Crystal, Case, Method, Remark, min. Al-O bond distance [Å], Longest Al-O bond distance [Å], d(Al–O_ads) [Å]
bare amorphous Al2O3 substrate, "surface Al atom (bonded to 3 O, and to O of the adsorbate; 0.6 Å below the adsorbate-free surface's top heavy atom) beside reacted H2O (split into OH (on Al) and H (on O)), 0.90 nm⁻² coverage", r2SCAN+rVV10, "one small patch, and a learned potential made the glass; other products may be lower", 1.68, 1.89, 1.73